Computed values

Crystal & Space group & System & Method & ΔV/V_0 [%] \\
\hline
ReSe4Sn & P-3m1 & at 2 gigapascals & rev-vdW-DF2 & -4.443 \\
CNNbTa & P3m1 & at 5 gigapascals & DFT-PBEsol & -1.430 \\
FePt3 & P4/mmm & at 6 gigapascals & DFT-PBEsol & -2.133 \\
MoN2Ta & P-6m2 & at 4 gigapascals & DFT-PBE & -1.172 \\
CaO9Sr2Ti3 & P4/mmm & at 1.5 gigapascals & DFT-PBEsol & -0.784 \\
ordered Hf0.75Ti0.25O2 & P4/mmm & at 20 gigapascals & DFT-PBE & -6.677 \\
CrTaS4 & P-6m2 & at 1 GPa & rev-vdW-DF2 & -2.082 \\
In2SeS & R3m & at 4 GPa & PBE+D3(BJ) & -9.254 \\